Computed values

A (100)-oriented surface of perovskite InCrO3 (film thickness 5.4 Å) was studied in HISS (remark: not the ground state), where its ionisation energy equals 7.02 eV.
A (110)-oriented surface of Cs4CrTe4 (I-42m, tetragonal) (film thickness 5.3 Å) was studied in r2SCAN, where its ionisation energy equals 3.58 eV.
The (100) surface of In2GaPSb2 (I-4m2) (4.4 Å film) was studied in PBEsol, where its ionisation energy equals 4.73 eV.
A (100)-oriented surface of Ca2AsH (P4/nmm, tetragonal) (film thickness 6.5 Å) was studied in r2SCAN+D3(BJ), where its ionisation energy equals 3.30 eV.
Within PBEsol, a (110)-oriented surface of ordered Cd0.5Zn0.5S (I-42d, tetragonal) (film thickness 4.0 Å) is found to have an ionisation energy of 6.06 eV.
Within WC, a (100)-oriented surface of ordered CdS0.2Te0.8 (Imm2, orthorhombic) (film thickness 9.0 Å) is found to have an ionisation energy of 5.43 eV.
Within r2SCAN, a (100)-oriented surface of RaSr2F6 (I4/mmm, tetragonal) (film thickness 4.2 Å) is found to have an ionisation energy of 7.15 eV.
A sheet of WMoS3Se was studied in LDA (remark: doubtful), where its ionisation energy equals 5.73 eV.
A (001)-oriented surface of TiSiO4 (P-421m, tetragonal) (film thickness 17.1 Å) was studied in HSE06, where its ionisation energy equals 5.92 eV.
The Al_Ga defect (site 3 of 3) in a sheet of ordered In0.25Ga0.75Se (sublattice concentration 1/12) was studied in PBEsol+D3(BJ), where its ionisation energy equals 5.86 eV.
Within r2SCAN, a (100)-oriented surface of K2Sn3Te5 (C2/m, monoclinic) (film thickness 13.6 Å) is found to have an ionisation energy of 3.88 eV.
An atomically thin sheet of In2S3 (Cm, monoclinic) (1 ML) was studied in rVV10 (remark: doubtful), where its ionisation energy equals 6.76 eV.
Within PBEsol, the Te_Se defect (site 1 of 6) in a sheet of WMo4S4Se6 (sublattice concentration 1/12) (remark: doubtful) is found to have an ionisation energy of 5.67 eV.
A sheet of Mo2SeTe3 (Cm) (3 layers) was studied in v2-sregTM (remark: doubtful), where its ionisation energy equals 5.28 eV.
A (100)-oriented surface of Mg2AgAlS4 (I-42m, tetragonal) (film thickness 8.5 Å) was studied in HSE12s, where its ionisation energy equals 6.97 eV.
An atomically thin sheet of Bi2Sb2S3Se3 (Pmc21, orthorhombic) (2-layer) was studied in HISS (remark: doubtful), where its ionisation energy equals 6.05 eV.
A (110)-oriented surface of Ca4FeO5 (I4/m, tetragonal) (film thickness 10.4 Å) was studied in PBEsol+U, where its ionisation energy equals 2.27 eV.
Within LDA, a (11-20)-oriented surface of NaGeP (P63mc, hexagonal) (film thickness 9.0 Å) is found to have an ionisation energy of 3.87 eV.
Within r2SCAN, a (001)-oriented surface of Sc2Se3 (Fddd, orthorhombic) (film thickness 11.4 Å) is found to have an ionisation energy of 5.60 eV.
A (11-20)-oriented surface of Li2TlAsI6 (R-3, rhombohedral) (film thickness 10.8 Å) was studied in HSE06, where its ionisation energy equals 6.61 eV.
Within HISS, a (010)-oriented surface of InGaAlP3 (Cc, monoclinic) (film thickness 11.9 Å) is found to have an ionisation energy of 6.08 eV.
Within HISS, a sheet of Zr2TiS3Se3 is found to have an ionisation energy of 6.62 eV.
A (001)-oriented surface of SrAg2GeS4 (I222, orthorhombic) (film thickness 7.6 Å) was studied in r2SCAN, where its ionisation energy equals 5.58 eV.
Within r2SCAN, a (10-10)-oriented surface of CsKNa2Te2 (P-3m1, trigonal) (film thickness 13.9 Å) is found to have an ionisation energy of 4.13 eV.
Within TM, a (010)-oriented surface of CdSnZnO3 (P21/m, monoclinic) (film thickness 4.4 Å) is found to have an ionisation energy of 5.44 eV.
Within HSE06, a (010)-oriented surface of Cd3O2S (Cc, monoclinic) (film thickness 11.3 Å) is found to have an ionisation energy of 6.63 eV.
Experimentally, CdSe (wurtzite, P63mc) has an ionisation energy of 6.5 eV. Within PBEsol, the (10-10) surface of wurtzite CdSe (P63mc) (14.9 Å film) is found to have an ionisation energy of 5.69 eV.
Within r2SCAN, a (010) slab of Pb3Sn2Se5 (~9 Å thick ({100} of the parent cubic lattice)) is found to have an ionisation energy of 4.27 eV.
A (001)-oriented surface of BaHfS3 (Pnma, orthorhombic) (film thickness 13.8 Å) was studied in HSE06, where its ionisation energy equals 6.38 eV.
Within PBEsol, a (100)-oriented surface of LuSeO3F (P21/m, monoclinic) (film thickness 8.5 Å) is found to have an ionisation energy of 7.33 eV.
Within r2SCAN+rVV10, the V_O^0 defect (next to 3 Pt) in a sheet of MnPt3O8 (36-atom supercell) (remark: not the ground state) is found to have an ionisation energy of 7.46 eV.
Within PBEsol, a (110)-oriented surface of In6P2As3Sb (P2/m, monoclinic) (film thickness 3.4 Å) is found to have an ionisation energy of 4.61 eV.